Computed values

DD-PBE0 predicts that an interstitial N<sub>2</sub> molecule in 3:2:1 amorphous In-Ga-Zn oxide (ratio In:Ga:Zn) (E<sub>F</sub> at the conduction band minimum, N<sub>2</sub> gas reservoir, average for sites adjoining voids) (remark: a learned potential made the glass; not checked against measurements; without dispersion) has a formation energy (charge 0) of 1.52 eV. rev-vdW-DF2 predicts that Rh adatom bearing a cyclic C(CH<sub>2</sub>)CHCHCHCH ligand on Rh(111) (remark: this method missed its lab check) has a formation energy (against Rh(s), CH4(g) and H2(g)) of 5.69 eV.